First-principles data

PBEsol on HSE06 geometries predicts that Zn_Si–Cr_i in Si (charge +1, spin 3/2, about C3v symmetry, nucleus: Si with 3 Si at 2.36 Å, 1 Zn at 2.55 Å and 1 Cr at 2.61 Å, 2.61 Å from the atom with the most spin, mean of 3 alike) (remark: may be spin-contaminated; the isotropic part lacks core polarization) has an isotropic part of the ²⁹Si hyperfine tensor of 14.1 MHz and an anisotropic ²⁹Si hyperfine constant b (A∥ = a + 2b) of 3.28 MHz. DD-PBE0 on HSE06 geometries predicts that Al on Si's site next to Sc on Si's site in 4H-SiC (space group P63mc) (4H polytype, charge -1, spin 1/2, on the hexagonal site of Si and the quasi-cubic site of Si, about Cs symmetry, nucleus: Si with 4 C at 1.85 to 1.91 Å, 3.36 Å from the atom with the most spin, mean of 2 alike) (remark: the isotropic part lacks core polarization) has an isotropic part of the ²⁹Si hyperfine tensor of 1.71 MHz and an anisotropic ²⁹Si hyperfine constant b (A∥ = a + 2b) of -0.35 MHz.